First-principles data

According to r2SCAN+rVV10, a free-standing (100) film of 6 cation layers cut from non-polar orthorhombic (Pbcn) Hf0.5Zr0.5O2 (indexed on a 4.9 × 5.7 × 5.2 Å cell, Hf and Zr in alternate planes, with 1 × (O replaced by NH) on each face per 30 Å² cell) (remark: not checked against measurements; it may have no barrier to the lower form; only metastable) has a mean QTAIM charge of the cations in cation plane 1 from the surface (top and bottom averaged) of 2.55 e, a mean QTAIM charge of the cations in cation plane 2 from the surface (top and bottom averaged) of 2.61 e and a mean QTAIM charge of the cations in cation plane 3 from the surface (top and bottom averaged) of 2.68 e.